Simulation summary

TaSi2 [#180], freestanding nanowire (growth direction [10-10], diameter 0.45 nm), 9 atoms/cell, cell formula Ta3Si6, 300 K, I ∥ wire axis
functional: PBEsol on rescaled r2SCAN geometries
remark: not checked against measurements; partly reconstructed from the ideal cut
ballistic conductance Gb with EF shifted by -0.2 eV: 2.00 G₀
ballistic conductance Gb with EF shifted by -0.1 eV: 2.00 G₀
ballistic conductance Gb with EF shifted by +0.1 eV: 2.07 G₀
ballistic conductance Gb with EF shifted by +0.2 eV: 1.35 G₀

bare Si(100), with buckled dimers (p(2×2)), etch step COF2(g) → COF (on 2 Si) + F (on 1 Si) (COF2 breaking its C-F bond), 1.18 nm² cell
functional: r2SCAN+rVV10
remark: not checked against measurements; the path starts from an adduct; the saddle covers only a later part of the step
activation energy Ea, referenced to the adsorbed state: 0.43 eV
saddle-point energy relative to the separated reactants: -1.18 eV